[GGA-PBEsol] tetragonal Al3Hf in #139, off-center O on the Al site, the 4d Al site, D022 structure (remark: not checked against measurements): formation energy above that of the most favorable O site, at the Al-rich extreme where the formation energy of a native defect falls to zero = 2.81 eV, formation energy above that of the most favorable O site, at the Hf-rich extreme where the formation energy of a native defect falls to zero = 1.50 eV, ΔEf relative to the most stable O site (midpoint chemical potentials) = 1.87 eV
[r²SCAN+rVV10] clean (0001)-oriented α-Al2O3 surface, surface Al atom (bonded to 3 O, and to C of the adsorbate; 0.7 Å above the adsorbate-free surface's top heavy atom) beside reacted SiMe3(OH) (split into C2H7OSi (on Al and O) and CH3 (on Al)), coverage 0.73 per nm² (remark: other products may be lower): min. Al-O bond distance = 1.73 Å, longest Al–O bond length = 1.93 Å, Al–C bond length to the adsorbate = 1.97 Å
[PBEsol on HSE06 geometries] β-Ga2O3 in #12, F-vacancy pair (F_{O}–v_{Ga}), charge 0, spin 1, on the Ga site with 4 O at a mean 1.84 Å and the O site with 3 Ga at a mean 1.91 Å, about C1 symmetry, nucleus: O with 3 Ga at 1.86 to 2.01 Å, 4.91 Å from the atom with the most spin (remark: the sign means little, as η is near 1): ¹⁷O quadrupole coupling constant = -3.94 MHz
[PW6B95-D3(BJ)//ωB97X-D3(BJ)] gas-phase MoBr4···Si2H6 adduct formed prior to ligand exchange to MoHBr3 and SiH3SiH2Br, triplet (remark: not checked against measurements): enthalpy relative to the separated reactants at 298 K = -16.7 kJ mol⁻¹
[r²SCAN with HSE06 band edges] GaAs, interstitial W atom (W_{i}), in the growth that favours it most, with chemical potentials relative to the elements of 0 eV for W (remark: a lower state may be missing; not checked against measurements): defect formation energy of the +2 charge state for EF at the valence band edge = 3.94 eV, defect formation energy of the +1 charge state for EF at the valence band edge = 4.34 eV, defect formation energy of the 0 charge state for EF at the valence band edge = 5.17 eV, ΔHf (EF = E_VBM + Eg/2) = 5.01 eV
[transition-state theory on r²SCAN+rVV10] bare Ru(0001) slab, tetrakis(dimethylamido)titanium adsorbed on a full inhibitor layer of butanethiol (bound by BuSH → C4H9S* + ½ H2; 5.7 per nm²), less one molecule per cell,, 1.57 nm² cell (remark: not checked against measurements; with estimated vibrations): log10[k_des,mol (s⁻¹)] at 150 °C = 12.6
[ωB97X-D3(BJ)] gaseous TiCl(OMe)3⁺, doublet, cation of: chlorotrimethoxotitanium: largest oxygen–titanium–oxygen bond angle = 115 degrees
[harmonic transition-state theory on r²SCAN+rVV10//rev-vdW-DF2] decomposition of surface-bound SiBr4 to surface-bound SiBr3 and bromine adatom on Mo(111) (remark: the same calculation in rev-vdW-DF2 missed its lab check on barriers; it probably has a faster way to split; no saddle, as the path falls straight to the products; a reactant or product has no intact minimum; further bonds break past the saddle): log₁₀(k_−1/s⁻¹), reverse step, per site with θ = 1 for each reacting adsorbate, T = 300 °C = 5.8
[HSE] interstitial C in a stack of orthorhombic Hf0.5Zr0.5O2 between TiN(111) electrodes with 5.6 more O per nm², 1.4 Å from the electrode's outer plane at interface 1, 6.3×10¹³ per cm² (remark: one site in one model; the defect moves or rebonds away from this site; run without spin; only its sign was checked against measurements): Δφbn (positive if EWF rises) = 0.19 eV
[DD-PBE0 on HSE06 geometries] monoclinic HfO2 in #14, In substitutional on Hf (In_{Hf}), charge 0, spin 1/2, about C1 symmetry, nucleus: Hf with 7 O at 2.07 to 2.18 Å, 2.07 Å from the atom with the most spin (remark: a lower, rearranged state exists): net unpaired spin inside the atomic Voronoi polyhedron = -0.017 electrons
[r²SCAN-D4//ωB97X-D3(BJ)] ionizing collision of an electron with a free HfF3Cl molecule producing HfF2Cl + F⁺ + 2e (remark: not checked against measurements): thermodynamic threshold (T = 0 K) = 24.42 eV
[rev-vdW-DF2] Al in place of one N atom 4.8 Å below the N-terminated ε-TaN(10-11) surface: perpendicular height of aluminum measured from the outermost atoms of the clean surface = -4.61 Å, off-centre displacement of the aluminum atom = 0.36 Å, Al–Ta nearest-neighbour distance = 2.31 Å, Al–N nearest-neighbour distance = 2.64 Å, Bader charge of the aluminum atom = 1.16 e, greatest distance moved by a host atom = 0.42 Å
[r²SCAN] interstitial O in a stack of monoclinic HfO2(010) between W(110) electrodes, 2.5 Å inside the electrode from interface 1, 9.4×10¹³ per cm² (remark: one site in one model): O–W bond length, the shortest bond of the O atom = 1.93 Å, net Bader charge of the O atom = -1.32 e
[GGA-PBEsol] anatase-based superlattice with TiO2 and SiO2 layers parallel to the (100) plane, 1 and 1 cation planes in turn, stress-free, space group P21/m, the ideal anatase cell's axes, single domain at 0 K and fixed strain (remark: the same calculation in r2SCAN+rVV10 missed its lab check): lowest eigenvalue of ε(0) = 10.5, principal static dielectric constant ε2 (ε1 ≤ ε2 ≤ ε3) = 15.8, largest principal zero-frequency dielectric constant = 17.2
[scalar-relativistic Hartree-Fock] an isolated pair of neutral In and Au atoms, lowest electronic state found, relative to the separate atoms (remark: not checked against measurements): pair potential V(r) at r = 1.5 Å = 38.74 eV, pair potential V(r) at r = 1.6 Å = 24.99 eV, pair potential V(r) at r = 1.8 Å = 9.700 eV, pair potential V(r) at r = 2 Å = 3.029 eV, pair potential V(r) at r = 2.2 Å = 0.189 eV, pair potential V(r) at r = 2.4 Å = -0.941 eV
[HSE] rhombohedral MoS2, Ru substitutional on Mo (Ru_{Mo}), with the pure elements as reservoirs (remark: a hybrid suits this metal reservoir poorly; not checked against measurements): ΔHf (EF = E_VBM + Eg/2) = 2.77 eV, favoured charge state with the Fermi energy at the middle of the band gap = 0.00 e, defect formation energy of the +1 charge state for EF at the valence band edge = 2.45 eV, defect formation energy of the 0 charge state for EF at the valence band edge = 2.77 eV
[rev-vdW-DF2 with spin-orbit coupling] parallel-stacked bilayer H-MoTe2 (AbA BcB), under a vertical pressure of 1 GPa, sites lettered from the bottom, anions in capitals (remark: not checked against measurements): valence-band splitting Δv(K) between the two highest bands = 90 meV, difference in mean electrostatic potential at the atomic sites (upper layer minus lower) = -69.0 mV
[PBEsol on HSE06 geometries] β-Si3N4, Mn substitutional on Si (Mn_{Si}), charge -2, spin 5/2, about Cs symmetry, nucleus: N with 3 Si at 1.73 to 1.76 Å, 3.05 Å from the atom with the most spin: isotropic part of the nitrogen-14 hyperfine tensor = 0.82 MHz, nitrogen-14 anisotropic hyperfine parameter (A∥ − a)/2 = 0.33 MHz, ¹⁴N nuclear quadrupole coupling constant = -2.26 MHz, net unpaired spin inside the atomic Voronoi polyhedron = 0.023 electrons
[r²SCAN+rVV10] atomic Br adsorbed on bare anatase TiO2(101), coverage 0.86 per nm²: Q_Bader(adsorbate), net = -0.09 e, vacuum level shift ΔE_vac due to adsorption = 0.05 eV, magnitude of the net Hirshfeld spin moment on the adsorbate = 0.74 μ_B
[GGA-PBEsol] wurtzite GaN containing 33.3 at.% gadolinium relative to total cations, (0001) film at +1% biaxial strain, one quasi-random Ga32Gd16N48 cell (remark: the same calculation in HSE06 missed its lab check; 4f levels left out): theoretical bandgap (counting any defect levels) = 1.64 eV
[ωB97M-V//ωB97X-D3(BJ)] gaseous GeH3(NH2), name: aminogermane: ΔE for cation relaxation from the neutral equilibrium structure = -0.69 eV
[RPBE//rev-vdW-DF2] NiCp(NO) adsorbed on Ni(111) (remark: the same calculation in rev-vdW-DF2 missed its lab check): adsorption energy (negative values indicate binding) = -0.56 eV, E_f [Ni(s)/CH4(g)/NH3(g)/H2O(g)/H2(g) references] = 9.04 eV
[B2GP-PLYP-D3(BJ)//ωB97X-D3(BJ)] ionizing collision of an electron with a free TaCl2Br2 molecule producing TaClBr2 + Cl⁺ + 2e (remark: not checked against measurements; a ground state's spin is unsure): thermodynamic threshold (T = 0 K) = 17.43 eV
[LAK on r²SCAN geometries] amorphous-phase InGaZnO4, O atom (bonded to 1 In, 1 Ga and 1 Zn; 2.44 Å from the defect) at an O vacancy holding two H (charge 0; as two H on metals; the missing O was bonded to 1 In, 1 Ga and 1 Zn; nearest metals Ga at 1.9 Å, Zn at 2.3 Å, In at 2.5 Å, Ga at 2.8 Å and Ga at 3.1 Å) (remark: such values missed their lab check; a learned potential made the glass; includes a lasting rearrangement of the glass): ¹⁷O quadrupole coupling constant (C_Q) = 4.57 MHz